Calculated properties

| crystal | symmetry | functional | result |
|---|---|---|---|
| monoclinic NaTlCuCl<sub>6</sub> | C2, monoclinic | r²SCAN+rVV10 | electron mass (along b) 5.9 m_e |
| Ba3Sr2Cl10 | R-3m | r²SCAN+rVV10 | electron mass (in the ab plane) 1.1 m_e; electron mass (along c) 2.7 m_e |
| monoclinic Rb<sub>2</sub>PbThSe<sub>4</sub> | P2/m, monoclinic | r²SCAN+rVV10 | electron mass (along b) 0.54 m_e; electron mass (along [101]) 0.75 m_e; electron mass (at 6° from [10−1]) 7.4 m_e |
| orthorhombic FrPaB<sub>2</sub>O<sub>6</sub> | Pmn2<sub>1</sub>, orthorhombic | r2SCAN | electron mass (along b) 14 m_e |
| RbTlTe5 | Cm | r²SCAN+rVV10 | electron mass (at 23° from [101]) 0.055 m_e; electron mass (across that direction) 0.94 m_e |
| orthorhombic CaHoCuSe<sub>2</sub>S | Cmcm, orthorhombic | r2SCAN | electron mass (along a) 0.36 m_e; electron mass (along b) 0.94 m_e; electron mass (along c) 1.0 m_e |
| monoclinic NiCr(PO<sub>4</sub>)<sub>2</sub> | P2<sub>1</sub>/m, monoclinic | r²SCAN+U | electron mass (along a) 2.1 m_e; electron mass (normal to the ab plane) 16 m_e |
| monoclinic TiSn(PO<sub>4</sub>)<sub>2</sub> | P2<sub>1</sub>/m, monoclinic | r²SCAN+rVV10 | electron mass (along b) 6.1 m_e; electron mass (at 4° from a) 7.4 m_e; electron mass (at 4° from the normal to the ab plane) 35 m_e |